Simulation summary

ordered Hf0.5Zr0.5O2 (Pc), F(O)–Sc(Hf) complex, polar orthorhombic phase, Hf and Zr in alternate (001) planes, charge -1, spin 1/2, on the O site with 2 Hf and 1 Zr at a mean 2.11 Å, about C1 symmetry, nucleus: Zr with 6 O at 2.08 to 2.27 Å and 1 F at 2.34 Å, with the most spin; hybrid DFT (HSE06) (remark: hardly checked against measurements for such a metal; much of the isotropic part may be the PAW potential's error; the isotropic part is numerically unsure by about 3 MHz; the orbital term is left out, and may be large; the isotropic part lacks core polarization); ⁹¹Zr hyperfine interaction tensor eigenvalue closest to zero: 26.5 MHz; ⁹¹Zr principal hyperfine coupling constant of intermediate magnitude: 77.4 MHz; zirconium-91 principal hyperfine coupling (largest in magnitude): 85.8 MHz